DFT results

With r2SCAN+D4, we obtain for MoSeS (molybdenum sulfoselenide) in P-3m1 an energy per unit area required to peel a layer from the bulk of 20.2 meV/Å² and an exfoliation energy E_exf (dispersion term omitted) of 2.92 meV/Å². Calculations on RbAg3Sb2(20-1) surface in C2/m with DFT (r2SCAN) yield a WF of 3.87 eV. Calculations on Ti5CuSn3 in P63/mcm with DFT (PBEsol) yield an elastic shear modulus of 77 GPa and an elastic modulus of 192 GPa. Calculations on LaMg3Ag2 in P6/mmm with r2SCAN+rVV10 yield a formation energy from the elements of -0.21 eV/atom. With DFT (r2SCAN), we obtain for LuAsTe in Pnma a ρ of 8.63 g cm⁻³, an energy above the lowest-energy combination of other phases of 61 meV atom⁻¹, a cohesive energy of 4.34 eV/atom and a DOS at E_F of 0.25 per eV per atom. With the study of a defect (r2SCAN, against HSE06's band edges), we obtain for Sn on As's site in BeZnGe2As4 in I-42m a defect formation energy for a midgap Fermi level, minimized over the allowed atomic chemical potentials of 1.29 eV. With DFT (r2SCAN), we obtain for Ti5ZnGa3 in P63/mcm a formation energy from the elements of -0.46 eV/atom. With r2SCANh, we obtain for VIn17Al18P36 in Pm (remark: the magnetic order is undecided) a highest magnetic moment on any atom of 1.77 μB and a μ_0M_s of 0.01 T.